Calculations on a vacant Si site in 3C-SiC in F-43m (ground-state configuration in each charge state) with HSE06 (remark: the same atoms are lower as another defect; the spin is unsure; not checked against measurements) yield a CTL (+1/0) referenced to the valence band edge, cell volume changed hydrostatically by -1.5% of 0.093 eV, a CTL (+1/0) referenced to the valence band edge, cell volume changed hydrostatically by +1.5% of 0.083 eV, an ε(+1/0) − E_VBM at -2% (001) biaxial strain, lowest-energy orientation of 0.004 eV, a thermodynamic transition level (+1/0) relative to the valence band maximum, uniaxial stress along [110] giving -1% strain, energetically preferred orientation of 0.035 eV and a thermodynamic transition level (+1/0) relative to the valence band maximum, uniaxial stress along [110] giving +1% strain, energetically preferred orientation of 0.059 eV.
With HSE06, we obtain for a N–H defect pair (N_{O}–H_{i}) in baddeleyite (ZrO2) (ground-state configuration in each charge state) (remark: the pair may not be bound; its two charges lie on unlike sites or axes; not checked against measurements) a CTL (0/-2) referenced to the valence band edge, cell volume changed hydrostatically by -1.5% of 4.549 eV, a CTL (0/-2) referenced to the valence band edge, cell volume changed hydrostatically by +1.5% of 4.478 eV, a Fermi level above EV at which the stable charge state changes between 0 and -2, with +2% biaxial strain in the (001) plane of 4.424 eV, an ε(0/-2) − E_VBM under [100] uniaxial stress at -1% strain of 4.562 eV and an ε(0/-2) − E_VBM under [100] uniaxial stress at +1% strain of 4.441 eV.
With HSE06, we obtain for a H–H defect pair (H_{i}–H_{i}) in wurtzite BeO in P63mc (ground-state configuration in each charge state) (remark: the pair may not be bound; not checked against measurements) a CTL (0/-2) referenced to the valence band edge, cell volume changed hydrostatically by -1.5% of 7.001 eV, a CTL (0/-2) referenced to the valence band edge, cell volume changed hydrostatically by +1.5% of 6.851 eV, a Fermi level above EV at which the stable charge state changes between 0 and -2, with -2% biaxial strain in the (001) plane of 7.037 eV, a Fermi level above EV at which the stable charge state changes between 0 and -2, with +2% biaxial strain in the (001) plane of 6.682 eV, a thermodynamic transition level (0/-2) relative to the valence band maximum, uniaxial stress along [100] giving -1% strain, energetically preferred orientation of 6.954 eV and a thermodynamic transition level (0/-2) relative to the valence band maximum, uniaxial stress along [100] giving +1% strain, energetically preferred orientation of 6.881 eV.
With HSE06, we obtain for interstitial O next to interstitial O in bixbyite In2O3 in Ia-3 (in its lowest form at each charge) (remark: the supercell may bias an open shell's anisotropy; not checked against measurements) a CTL (+1/0) referenced to the valence band edge, cell volume changed hydrostatically by -1.5% of 1.081 eV, a CTL (+1/0) referenced to the valence band edge, cell volume changed hydrostatically by +1.5% of 1.129 eV, an ε(+1/0) − E_VBM at -2% (001) biaxial strain, lowest-energy orientation of 1.014 eV, an ε(+1/0) − E_VBM at +2% (001) biaxial strain, lowest-energy orientation of 1.118 eV, a thermodynamic transition level (+1/0) relative to the valence band maximum, uniaxial stress along [110] giving -1% strain, energetically preferred orientation of 1.103 eV and a thermodynamic transition level (+1/0) relative to the valence band maximum, uniaxial stress along [110] giving +1% strain, energetically preferred orientation of 1.118 eV.
Calculations on an Al–N defect pair (Al_{Zn}–N_{O}) in InGaZnO4 in P2/m (cation-ordered supercell, global-minimum configuration found per charge state) with HSE06 (remark: the supercell may bias an open shell's anisotropy; its two charges lie on unlike sites or axes; not checked against measurements) yield a CTL (+1/0) referenced to the valence band edge, cell volume changed hydrostatically by -1.5% of 1.316 eV, a CTL (+1/0) referenced to the valence band edge, cell volume changed hydrostatically by +1.5% of 1.442 eV, a Fermi level above EV at which the stable charge state changes between +1 and 0, with -2% biaxial strain in the (001) plane of 1.488 eV, a Fermi level above EV at which the stable charge state changes between +1 and 0, with +2% biaxial strain in the (001) plane of 1.322 eV, an ε(+1/0) − E_VBM under [100] uniaxial stress at -1% strain of 1.383 eV and an ε(+1/0) − E_VBM under [100] uniaxial stress at +1% strain of 1.372 eV.
With HSE06, we obtain for a F–H defect pair (F_{O}–H_{i}) in alpha-quartz SiO2 (ground-state configuration in each charge state) (remark: the pair may not be bound; not checked against measurements) a CTL (0/-2) referenced to the valence band edge, cell volume changed hydrostatically by -1.5% of 7.285 eV, a CTL (0/-2) referenced to the valence band edge, cell volume changed hydrostatically by +1.5% of 7.309 eV, a Fermi level above EV at which the stable charge state changes between 0 and -2, with -2% biaxial strain in the (001) plane of 7.258 eV, a Fermi level above EV at which the stable charge state changes between 0 and -2, with +2% biaxial strain in the (001) plane of 7.322 eV, a thermodynamic transition level (0/-2) relative to the valence band maximum, uniaxial stress along [100] giving -1% strain, energetically preferred orientation of 7.301 eV and a thermodynamic transition level (0/-2) relative to the valence band maximum, uniaxial stress along [100] giving +1% strain, energetically preferred orientation of 7.300 eV.
Calculations on an O interstitial defect in β-Si3N4 in P63/m (ground-state configuration in each charge state) with HSE06 (remark: a doubtful state; not checked against measurements) yield a CTL (0/-2) referenced to the valence band edge, cell volume changed hydrostatically by -1.5% of 2.465 eV, a CTL (0/-2) referenced to the valence band edge, cell volume changed hydrostatically by +1.5% of 2.435 eV, a Fermi level above EV at which the stable charge state changes between 0 and -2, with -2% biaxial strain in the (001) plane of 2.504 eV, a thermodynamic transition level (0/-2) relative to the valence band maximum, uniaxial stress along [100] giving -1% strain, energetically preferred orientation of 2.430 eV and a thermodynamic transition level (0/-2) relative to the valence band maximum, uniaxial stress along [100] giving +1% strain, energetically preferred orientation of 2.419 eV.
With HSE06, we obtain for a Sb substitutional on N in wurtzite GaN in P63mc (ground-state configuration in each charge state) (remark: not checked against measurements) a CTL (+1/0) referenced to the valence band edge, cell volume changed hydrostatically by -1.5% of 1.027 eV, a CTL (+1/0) referenced to the valence band edge, cell volume changed hydrostatically by +1.5% of 0.997 eV, a Fermi level above EV at which the stable charge state changes between +1 and 0, with -2% biaxial strain in the (001) plane of 1.072 eV, a Fermi level above EV at which the stable charge state changes between +1 and 0, with +2% biaxial strain in the (001) plane of 1.039 eV, a thermodynamic transition level (+1/0) relative to the valence band maximum, uniaxial stress along [100] giving -1% strain, energetically preferred orientation of 1.036 eV and a thermodynamic transition level (+1/0) relative to the valence band maximum, uniaxial stress along [100] giving +1% strain, energetically preferred orientation of 1.008 eV.
With HSE06, we obtain for a vacancy–H defect pair (Va_{Ga}–H_{i}) in zincblende GaP (ground-state configuration in each charge state) (remark: not checked against measurements) a CTL (0/-1) referenced to the valence band edge, cell volume changed hydrostatically by -1.5% of 0.468 eV, a CTL (0/-1) referenced to the valence band edge, cell volume changed hydrostatically by +1.5% of 0.499 eV, an ε(0/-1) − E_VBM at +2% (001) biaxial strain, lowest-energy orientation of 0.364 eV, a thermodynamic transition level (0/-1) relative to the valence band maximum, uniaxial stress along [110] giving -1% strain, energetically preferred orientation of 0.415 eV and a thermodynamic transition level (0/-1) relative to the valence band maximum, uniaxial stress along [110] giving +1% strain, energetically preferred orientation of 0.448 eV.
Calculations on a Li–vacancy defect pair (Li_{Ga}–Va_{O}) in monoclinic Ga2O3 (ground-state configuration in each charge state) with HSE06 (remark: the supercell may bias an open shell's anisotropy; not checked against measurements) yield a CTL (+2/+1) referenced to the valence band edge, cell volume changed hydrostatically by -1.5% of 0.605 eV, a CTL (+2/+1) referenced to the valence band edge, cell volume changed hydrostatically by +1.5% of 0.678 eV, a Fermi level above EV at which the stable charge state changes between +2 and +1, with -2% biaxial strain in the (001) plane of 0.537 eV, a Fermi level above EV at which the stable charge state changes between +2 and +1, with +2% biaxial strain in the (001) plane of 0.707 eV, an ε(+2/+1) − E_VBM under [100] uniaxial stress at -1% strain of 0.602 eV and an ε(+2/+1) − E_VBM under [100] uniaxial stress at +1% strain of 0.681 eV.
Calculations on a H–H defect pair (H_{i}–H_{i}) in hexagonal La2O3 in P-3m1 (ground-state configuration in each charge state) with HSE06 (remark: the pair may not be bound; not checked against measurements) yield a CTL (0/-2) referenced to the valence band edge, cell volume changed hydrostatically by -1.5% of 3.678 eV, a CTL (0/-2) referenced to the valence band edge, cell volume changed hydrostatically by +1.5% of 3.622 eV, a Fermi level above EV at which the stable charge state changes between 0 and -2, with -2% biaxial strain in the (001) plane of 3.746 eV, a Fermi level above EV at which the stable charge state changes between 0 and -2, with +2% biaxial strain in the (001) plane of 3.464 eV, a thermodynamic transition level (0/-2) relative to the valence band maximum, uniaxial stress along [100] giving -1% strain, energetically preferred orientation of 3.628 eV and a thermodynamic transition level (0/-2) relative to the valence band maximum, uniaxial stress along [100] giving +1% strain, energetically preferred orientation of 3.628 eV.
With HSE06, we obtain for an Al–Al defect pair (Al_{Si}–Al_{Si}) in diamond cubic Si (ground-state configuration in each charge state) (remark: the pair may not be bound) a CTL (-1/-2) referenced to the valence band edge, cell volume changed hydrostatically by -1.5% of 1.044 eV, a CTL (-1/-2) referenced to the valence band edge, cell volume changed hydrostatically by +1.5% of 1.050 eV, a thermodynamic transition level (-1/-2) relative to the valence band maximum, uniaxial stress along [110] giving -1% strain, energetically preferred orientation of 1.003 eV and a thermodynamic transition level (-1/-2) relative to the valence band maximum, uniaxial stress along [110] giving +1% strain, energetically preferred orientation of 1.033 eV.